DFT results

[RPBE//rev-vdW-DF2] NH* dissociation into H* and N* on Ir(211) with 9.1 preadsorbed NH per nm², surface cell area 1.09 nm² (remark: not checked against measurements; the layer rearranges into a higher form than its reference, and a lower one may exist): reaction energy (each species adsorbed separately) = 0.43 eV
[optB88-vdW//rev-vdW-DF2] reaction Rh(EtCp)(chd)* + O* → Rh(cyclo[C(CHCH3)CHCHCHCH])(chd)* + OH* on Rh(100), chd: 1,3-cyclohexadiene (remark: this method puts whole depositions too far uphill; a bond is so stretched that an adsorbate may be little more than its pieces; an adsorbate's ring lies on the surface, and has nearly left its metal): reaction energy (each species adsorbed separately) = -3.10 eV
[rev-vdW-DF2] the reaction Al(CH3CH(CH2)CH3)I* → AlI* + CH3CH(CH2)CH3* on Al-terminated D023-ZrAl3(110) (remark: this method puts whole depositions too far uphill): reaction energy (each species adsorbed separately) = 0.43 eV
[optB88-vdW//rev-vdW-DF2] cleavage of CF3C(O)CHC(CF2)OH* into CF2C(O)CHC(CF3)O* and H* on Al/Cu-terminated η2-CuAl(001) (setting with b shortest and a longest) (remark: not checked against measurements): reaction energy (each species adsorbed separately) = -0.88 eV